According to r²SCAN, Cs2Na2Mg4SbAs3 (I4mm) (-3.6% biaxial strain in the (001) plane) has a lowest optical phonon frequency at Γ (imaginary shown as negative) of 53.49 cm^-1, an average electronic part of the relative permittivity of 6.269 and an orientationally averaged refractive index in the long-wavelength limit of 2.504.

At the MACE-MPA-0+D3(BJ) (machine-learned potential) level, In3GaSe4 (R3m) (+0.8% uniaxial strain along [11-20]) shows a lowest optical phonon frequency at Γ (imaginary shown as negative) of 17.59 cm^-1.

At the HSE06 level, Cr2YSiP (#107) (remark: not the ground state; doubtful) shows a lowest optical phonon frequency at Γ (imaginary shown as negative) of 154.5 cm^-1.

According to PBEsol, Al5N4As (#119) has a lowest optical phonon frequency at Γ (imaginary shown as negative) of 96.19 cm^-1.

At the LDA level, Sn2GePb2 (#166) shows a lowest optical phonon frequency at Γ (imaginary shown as negative) of 18.30 cm^-1.

According to r²SCAN, Lu3LaO6 (#31) (+2% (100) biaxial strain) has a lowest optical phonon frequency at Γ (imaginary shown as negative) of 44.32 cm^-1, an average electronic part of the relative permittivity of 4.532 and an orientationally averaged refractive index in the long-wavelength limit of 2.129.

At the SevenNet-0 (machine-learned potential) level, Ti2Hf2CN3 (#164) shows a lowest optical phonon frequency at Γ (imaginary shown as negative) of 97.49 cm^-1.

According to PBEsol, MgSr2Sb2 (#36) (uniaxial [001] strain of -0.8%) has a lowest optical phonon frequency at Γ (imaginary shown as negative) of 59.22 cm^-1.

According to revPBE0, VBaF6 (#166) has a lowest optical phonon frequency at Γ (imaginary shown as negative) of -673.2 cm^-1.

According to PET-OMat-S (machine-learned potential), Fe7Pt2 (#162) has a lowest optical phonon frequency at Γ (imaginary shown as negative) of 30.82 cm^-1.

At the PBEsol level, GaCuSr (#194) shows a lowest optical phonon frequency at Γ (imaginary shown as negative) of 73.64 cm^-1, a 300 K lattice-scattering resistivity in the basal plane of 18.21 μΩ-cm, a c-axis ρ_e-ph at 300 K of 31.48 μΩ-cm, an electron-phonon interaction constant lambda of 0.537 and an electronic mean free path at T = 300 K of 5.246 nm.

According to HSE06, Be2CdSTe2 (#21) has a lowest optical phonon frequency at Γ (imaginary shown as negative) of 35.59 cm^-1.

At the r²SCAN level, IrSnTe (P21/c) (-1.5% biaxial strain in the (001) plane) shows a lowest optical phonon frequency at Γ (imaginary shown as negative) of 70.93 cm^-1.

At the PET-MAD-S 1.6 (machine-learned potential) level, ZnHgCd2Se3S (#25) ((001)-plane biaxial strain: +2.4%, cell clamped out of plane) shows a lowest optical phonon frequency at Γ (imaginary shown as negative) of 29.90 cm^-1.

At the HSE03 level, NiAs-type CuSn (-1.2% (10-10) biaxial strain) shows a lowest optical phonon frequency at Γ (imaginary shown as negative) of 105.2 cm^-1.

According to PET-OMAD-S (machine-learned potential), CGe8Si3 (#156) has a lowest optical phonon frequency at Γ (imaginary shown as negative) of 41.32 cm^-1.

At the r2SCAN+D3(BJ) level, ullmannite-type IrSbS shows a lowest optical phonon frequency at Γ (imaginary shown as negative) of 111.0 cm^-1, an average electronic part of the relative permittivity of 14.42, an orientationally averaged refractive index in the long-wavelength limit of 3.798 and an optical anisotropy Δn (n_e − n_o) of 0.000.

At the PBEsol level, NbV5C2N4 (#38) shows a lowest optical phonon frequency at Γ (imaginary shown as negative) of 189.5 cm^-1, an electron-phonon interaction constant lambda of 0.406 and an electronic mean free path at T = 300 K of 5.665 nm.

At the HSE12 level, Rh2As (#225) shows a lowest optical phonon frequency at Γ (imaginary shown as negative) of 243.7 cm^-1.

According to PBEsol, Bi2Ba2O2S3 (#12) (-1.5% (100) biaxial strain) has a lowest optical phonon frequency at Γ (imaginary shown as negative) of 51.18 cm^-1, an average electronic part of the relative permittivity of 8.006 and an orientationally averaged refractive index in the long-wavelength limit of 2.829.

According to r²SCAN, MgRa2F6 (#139) has a lowest optical phonon frequency at Γ (imaginary shown as negative) of 63.96 cm^-1, an average electronic part of the relative permittivity of 2.453, an orientationally averaged refractive index in the long-wavelength limit of 1.566 and an optical anisotropy Δn (n_e − n_o) of -0.008.

According to LDA, CaPbF4 (#141) has a lowest optical phonon frequency at Γ (imaginary shown as negative) of 91.18 cm^-1.

At the PBEsol level, Ni3Ti2 (#12) shows a lowest optical phonon frequency at Γ (imaginary shown as negative) of 154.9 cm^-1.

At the MACE-MPA-0 (machine-learned potential) level, GaTi3C (#63) (uniaxial [001] strain of -1.6%) shows a lowest optical phonon frequency at Γ (imaginary shown as negative) of 116.5 cm^-1.